Calculations on LuAu₂In₂ (I4/mmm, no. 139) with AM05 (remark: doubtful) yield an average DOS within approximately ±0.2 eV of the Fermi level of 0.436 states/eV per atom.

With hybrid DFT (HSE06), we obtain for PtS (R3m, no. 160) an average DOS within approximately ±0.2 eV of the Fermi level of 0.267 states/eV per atom.